First-principles data

We ran r2SCAN+rVV10 on a surface N atom (bonded to 3 Al, and to Ta of the adsorbate; 0.1 Å above the adsorbate-free surface's top heavy atom) beside reacted TaCl5 (split into Cl4Ta (on Al and N) and Cl (on Al)) on bare AlN (101̄0) substrate (coverage 1.08 × 10¹⁴ cm⁻²) (remark: other products may be lower) and found that its shortest N–Al bond is 1.90 Å, its N-Al bond length (max) is 1.97 Å and its length of the N-Ta bond to the adsorbed species is 2.07 Å.